First-principles data

Crystal, Case, Method, Remark, Length of the new Cl-Si bond in the product [Å]
amorphous SiO2 with 4.1 F per nm², "ligand transfer F* + SiCl(CH3)3 → Cl* + SiF(CH3)3, which hands Cl to a top Si atom (originally bonded to 3 O and 1 F), 1.45 nm² cell", r2SCAN+rVV10, "one patch of a glass that a learned potential made; the surface is metastable, as it has a lower form", 2.01